At the r2SCAN on HSE06 geometries level, the Ga–Mo complex (Ga(In)–Mo(In)) in bixbyite indium oxide (charge +1, spin 1, on the In site with 6 O at a mean 2.18 Å and the In site with 6 O at a mean 2.19 Å, about C1 symmetry, nucleus: In with 6 O at 2.12 to 2.25 Å, 3.32 Å from the atom with the most spin) shows a ¹¹⁵In nuclear quadrupole coupling constant of 127 MHz and a spin-up minus spin-down electron count in the atom's Voronoi cell of 0.011 electrons.